When germanium at the phosphorus position (next to 3 Al and 1 In) in Al1 As1 In2 P2 (space group P3m1, no. 156) (1 in 8) is calculated with PBE+D3(BJ), the calculated largest gap near EF is 0.426 eV and the calculated E_LUMO − E_HOMO is 0.000 eV.